First-principles data

Crystal	Symmetry	Theory	Mean density of states in a window of roughly ±0.2 eV centred on EF [states/eV per atom]	⟨vF⟩ [10⁵ m/s]
CaGa3	Pm-3m	PBEsol+D3(BJ)	0.355	9.893
TaRe3	P2/m	MS-PBEl	0.860	5.271